First-principles data

r2SCAN ΔSCF on HSE06 geometries run on bilayer of a-Al2O3 on top of a-InGaZnO4, Al atom (bonded to 4 O at 1.76 to 1.81 Å; 3.1 Å from the defect's centre; 1.2 Å into the amorphous Al2O3 from the interface) at an O vacancy (charge 0; 2.0 Å into the amorphous Al2O3 from the interface) in a stack (remark: atoms' shifts narrowly missed their lab check; one small model of the interface; includes a wider rearrangement of the stack; the frozen core made Al's shifts 12% off in test molecules; not converged with the cell's size) finished: Al 2p chemical shift relative to the same atom in the absence of the defect = 0.50 eV
PBEsol (partly with r2SCAN force constants) + T-matrix and Boltzmann transport run on 4H-SiC (P63mc), In-for-C substitution (In_{C}), 4H, C(h) site, charge state +1, 2 unpaired electrons, free-carrier scattering neglected, defect concentration 1×10²⁰ cm⁻³, directionally averaged (remark: the same calculation in r2SCAN missed its lab check on dopants that give free carriers; the defect's scattering is probably a little low; leaves out scattering by the defect's spin or reorientation; from a small supercell, whose images affect the defect strongly; sensitive to a small gap between the defect's levels) finished: lattice thermal conductivity (LTC) at T = 200 K = 158 W/m·K, lattice thermal conductivity (LTC) at T = 400 K = 92.6 W/m·K, lattice thermal conductivity (LTC) at T = 600 K = 70.1 W/m·K
r2SCAN+rVV10 on rev-vdW-DF2 geometries run on silanol-terminated alpha-quartz SiO2(0001) (9.7 OH nm⁻², all geminal), ordered monolayer of the aminosilane C8H21NSi (O-H* + R-SiMe2(NMe2) → O-SiMe2R* + HNMe2, R = butyl), 1.95 molecules/nm², 2 per cell (remark: this kind of calculation missed its lab check; such changes were mostly too negative) finished: ΔΦ (vacuum level shift, no band bending) = -0.85 eV
r2SCAN+rVV10 run on SiH3(NiPr2) adsorbed on Ir(111), with a quarter layer of O in fcc hollows (2×2), coverage 0.98 per nm², reacted: split into SiC6H14N (on Ir and O), 2 × H (on Ir) and OH (with O from the surface, unbound), 3 Si-H bonds opened (remark: not checked against measurements; other products may be lower) finished: reaction energy for chemisorption from the gas, with reaction at the surface (negative = exothermic) = -5.06 eV
DFT-r2SCAN run on a-Ga2O3, 10 O atoms (those within 4 Å of the defect) at an O vacancy (charge 0; the missing O was bonded to 3 Ga; nearest metals Ga at 1.1 Å, Ga at 1.7 Å, Ga at 2.6 Å, Ga at 3.1 Å and Ga at 3.5 Å) (remark: not checked against measurements; a learned potential made the glass) finished: initial-state contribution to the mean oxygen 1s binding-energy shift from the same atoms in the absence of the defect = 0.07 eV
DFT-HSE06 run on the (302)[010] symmetric tilt grain boundary in rutile SnO2 (remark: not checked against measurements; a lower structure may exist) finished: grain-boundary energy, γ_GB = 1.886 J/m²
RPBE//rev-vdW-DF2 run on CH3CH(ads) on RhAl(110) with Al/Rh termination (remark: the same calculation in rev-vdW-DF2 missed its lab check) finished: reaction energy of formation from gaseous CH4 and gaseous H2 = 2.56 eV
r2SCAN on HSE06 geometries run on beta-Si3N4 (P63/m), B on Si's site next to interstitial H, charge -1, spin 1/2, about C1 symmetry, nucleus: N with 3 Si at 1.73 to 1.76 Å, 2.46 Å from the atom with the most spin (remark: this charge is never the stable one) finished: C_Q(¹⁴N) = -2.27 MHz, spin-up minus spin-down electron count in the atom's Voronoi cell = 0.043 electrons
PBE0-D3(BJ) run on gas-phase reaction GaH2Et → GaH + C2H6 (remark: not checked against measurements) finished: enthalpy of activation, ΔH‡, at T = 298 K for one step = 217.1 kJ/mol, Δ‡S (one step, 298 K, 1 bar) = -10 J/(mol K)
DFT-PBEsol run on rutile GeO2, In-for-Ge substitution (In_{Ge}), net charge -1 e finished: In self-force constant along the softest principal axis = 16.2 eV/Å², In self-force constant in the principal direction of intermediate stiffness = 23.1 eV/Å², on-site force constant of In along the stiffest direction = 34.0 eV/Å²
DFT-r2SCAN run on single interstitial K atom in a-In2O3, q = +1, mean over supercells (remark: not checked against measurements; a learned potential made the glass) finished: migration barrier over 10 Å from the lowest-energy site = 3.07 eV
ωB97X-D3(BJ) run on gaseous FeS2⁺, quartet, rearranged, cation of: iron disulfide finished: zero-point energy = 0.080 eV
DFT-r2SCAN run on amorphous In-Ga-Zn oxide (In:Ga:Zn = 3:1:2), In atom (bonded to 6 O; to 5 O without the defect; 3.53 Å from the defect) at interstitial H (charge +1; as a hydroxyl; nearest metals Zn at 2.5 Å, Ga at 2.5 Å, In at 2.6 Å, In at 2.8 Å and In at 2.9 Å) (remark: not checked against measurements; a learned potential made the glass; without the cell's charged background, about 0.2 eV higher per unit of positive charge; with the core hole its sign may differ) finished: ΔE_B(In 1s, initial state) with respect to the pristine-film In average = 0.45 eV, In 1s binding energy shift without final-state effects, relative to the same atom in the absence of the defect = -0.33 eV
scalar-relativistic ωB97M-V run on an isolated pair of neutral Mo and Hf atoms, lowest electronic state found, relative to the separate atoms (remark: not checked against measurements) finished: potential energy of interaction with the atoms 0.8 Å apart = 592.8 eV, potential energy of interaction with the atoms 0.9 Å apart = 350.6 eV, potential energy of interaction with the atoms 1 Å apart = 209.0 eV
r2SCAN+rVV10 run on InMe3 adsorbed on Si(111), with one H on each top Si atom, associative (non-dissociative) adsorption at 0.87 nm⁻² finished: shortest In-H bond length between adsorbate and surface = 2.31 angstrom
DFT-PBEsol run on Pca2₁ HfO2 with 6.25% La on cation sites, compensated by vacancies on 1.56% of O sites, zero pressure, one Hf30La2O63 SQS (remark: not checked against measurements) finished: K_VRH = 203 GPa, Hill shear modulus, G_H = 101 GPa